DFT results

V7Li4O12 (C2/m) was studied in r2SCAN+U, with HSE06's ε∞, where its low-frequency dielectric constant equals 14.2. Mg2GeO4 (Fd-3m) was studied in r2SCAN meta-GGA, where its aa component of the lattice thermal conductivity tensor at room temperature (BTE with r2SCAN force constants) equals 34.19 W/(m K), its b-axis lattice thermal conductivity at room temperature from the Boltzmann transport equation with r2SCAN equals 34.19 W/(m K), its lattice thermal conductivity κL in the c direction at room temperature from the phonon BTE with the r2SCAN functional equals 34.19 W/(m K), its phonon mean-free-path at a normalised accumulated thermal conductivity of 0.5 at room temperature (Peierls–Boltzmann equation, r²SCAN) equals 116.6 nm, its directionally averaged lattice thermal conductivity κl at room temperature for a monoisotopic composition (Peierls–Boltzmann equation, r2SCAN) equals 35.71 W/(m K) and its relative weight of four-phonon processes in the scattering of heat-conducting phonons at room temperature (r2SCAN Boltzmann transport) equals 2.5 %.